First-principles data

Calculations on C1 F1 La1 O3 (P-62m) with HSE06+BSE (remark: doubtful) yield an E_b (lowest direct exciton) of 1.601 eV, an E_X (lowest bright state) of 5.548 eV and a real part of the complex refractive index at 589 nm with excitonic effects of 1.783.
Calculations on Al2 B1 In1 N4 (P-42m) with DFT-r2SCAN yield an a of 4.381 Å, a c of 4.273 Å, a density of 4.771 g/cm3, a mean NN distance of 1.778 Å, a shortest B–X distance (X in the first shell) of 1.663 Å and a longest B–X distance (X = first-shell neighbor) of 1.663 Å.
Calculations on Ca1 Li1 Lu1 S3 (C2/m) with PET-MAD-S 1.6 (machine-learned potential) yield a G_VRH of 37.48 GPa, a Young's modulus E in the Hill approximation of 93.61 GPa, a Poisson's ratio from the Hill-averaged bulk and shear moduli of 0.249, an aggregate compressional wave velocity V_P of 5.109 km/s, a speed of sound (shear waves, polycrystal) of 2.955 km/s and an elastic Debye temperature θ_D of 356.7 K.
With B1WC, we obtain for Ge2BiGaTe5 (Cm) (on the lattice of Ge2BiSbTe5) a theoretical min. direct gap of 1.115 eV.
Calculations on Be1 Cd4 Se5 (R3m) with DFT-PBEsol yield a bulk modulus B_0 of 54 GPa.
Calculations on ceria (cerium(IV) oxide) (biaxially strained by +2% in the (001) plane, cell otherwise fixed) with DFT-PBEsol yield a theoretical bandgap energy of 1.82 eV. Experiment gives unstrained CeO2 (Fm-3m) a band gap of 3.19 eV.
Calculations on ε-tricobalt nitride (-0.75% [0001] uniaxial strain) with DFT-r2SCAN yield an average strain perpendicular to the loading direction of 0.275 %.
Calculations on Al1 Ga1 P2 (P-4m2) with PBEsol+D3(BJ) yield a heat of formation of -0.43 eV atom⁻¹.